Simulation summary

amorphous InGaZnO4, O atom (bonded to 2 In, 1 Ga and 1 Zn; 3.34 Å from the defect) at an O vacancy (charge +2; the missing O was bonded to 3 In and 1 Ga; nearest metals In at 2.2 Å, Ga at 2.2 Å, In at 2.4 Å, In at 2.9 Å and Zn at 3.5 Å) | r2SCAN (remark: not checked against measurements; a learned potential made the glass; without the cell's charged background, about 0.2 eV higher per unit of positive charge; with the core hole its sign may differ) | initial-state O 1s core-level shift (CLS) from the mean O binding energy in the defect-free film: 0.70 eV | initial-state oxygen 1s core-electron binding energy minus that of the same atom without the defect: -0.04 eV